Computed values

* CH3CH2I* on CO-precovered Ir(111), 7.8 CO nm⁻², 1.03 nm² cell: r2SCAN+rVV10//rev-vdW-DF2 (remark: the same calculation in rev-vdW-DF2 missed its lab check on clean surfaces; the layer rearranges into a higher form than its reference, and a lower one may exist) adsorption energy E_ads (negative = bound) -1.05 eV, adsorption energy penalty vs. the clean surface (positive = weaker binding) 0.37 eV